1. bare Si(100), with buckled dimers (p(2×2)), surface Si atom (bonded to 3 Si, and to N of the adsorbate; 0.3 Å below the adsorbate-free surface's top heavy atom; one of 2 alike) beside intact adsorbed Al(NMe2)3, coverage 0.85 per nm²: r2SCAN+rVV10 shortest bond length Si-Si 2.36 Å, longest bond length Si-Si 2.41 Å, bond length Si-N (to the adsorbate) 1.89 Å